With DFT-PBEsol, we obtain for the (001) face of Ge (germanium) (space group P4₃2₁2, No. 96) (8.8 Å film, hydrogen-capped) a surface formation energy with respect to the bulk and H₂ molecules of 0.507 J/m².
With DFT-PBE, we obtain for the (100) SiGe surface (space group I4̄m2, No. 119) (7.9 Å film, hydrogen-capped) (remark: doubtful: it includes the strain energy of another functional's geometry) a surface formation energy with respect to the bulk and H₂ molecules of 0.223 J/m².
With DFT (LDA), we obtain for the (110) β-silicon carbide surface (6.2 Å film, hydrogen-capped) (remark: doubtful: it includes the strain energy of another functional's geometry) a surface formation energy with respect to the bulk and H₂ molecules of -0.189 J/m².
Calculations on the (112̄0) lonsdaleite silicon surface (9.6 Å film, hydrogen-capped) with DFT-PBE (remark: doubtful: it includes the strain energy of another functional's geometry) yield a surface formation energy with respect to the bulk and H₂ molecules of 0.157 J/m².
With PET-OMAD-S (machine-learned potential), we obtain for the (101̄1) face of lonsdaleite (carbon) (8.7 Å film, hydrogen-capped) a surface formation energy with respect to the bulk and H₂ molecules of -0.997 J/m².
Calculations on the (0001) surface of hexagonal diamond Sn (space group P63/mmc) (11.4 Å film, hydrogen-capped) with DFT-PBEsol yield a surface formation energy with respect to the bulk and H₂ molecules of 0.384 J/m².